We ran DFT-PBEsol on Ca₃Zn in Cmcm and found that its magnetic moment is 0.00 μ_B/atom. We ran DFT-r2SCAN on Hf₂CuGe₂ in C2/m and found that its magnetic moment is 0.00 μ_B/atom. When PrPdSb in P6₃/mmc is calculated with DFT-r2SCAN (remark: 4f moments left out), the magnetic moment is 0.00 μ_B/atom. We ran DFT-r2SCAN on Ca2Pd2Bi in Immm and found that its magnetic moment is 0.00 μ_B/atom. We ran DFT-r2SCAN on Cu₃Au₁₃ in Amm2 and found that its magnetic moment is 0.00 μ_B/atom. We ran DFT (LDA) on Sr₃MgIn in Cmcm and found that its magnetic moment is 0.00 μ_B/atom. When Li₂Sm₂Si₃ in Cmcm is calculated with DFT-r2SCAN (remark: 4f moments left out), the magnetic moment is 0.00 μ_B/atom. When CaPdBi₂ in P4/nmm is calculated with r2SCAN+rVV10, the magnetic moment is 0.00 μ_B/atom.